Task: estimate the r²SCAN result for cubic BaI2 (Fm-3m, cubic).
Answer: magnetic moment per atom 0.0 μB/atom